At the PBE level, the (110) surface of B2 HfRu (Pm-3m) (11.5 Å film) shows a work function φ of 4.35 eV.